compound  space group  case  theory  change in volume [%]
barium aluminum lead oxide BaAl$_2$PbO$_6$  R32  P = 3 GPa  PBE  -2.005
Ti8C5  R-3m  at 4 GPa  PBE  -2.243
rutile NbO$_2$  -  P = 2 GPa  r²SCAN  -0.775
TiAgAl2  P4/mmm  at 4.5 GPa  PBE  -3.739
Ge$_2$InGaTe$_5$  P3m1  P = 1 GPa  rVV10  -2.620
tetragonal BeSO$_4$  -  P = 6 GPa  PBE  -14.03
Pt6GeSi2  P31m  at 8 GPa  PBEsol  -3.678
C$_5$Si$_7$  P3m1  P = 3 GPa  PBEsol  -1.626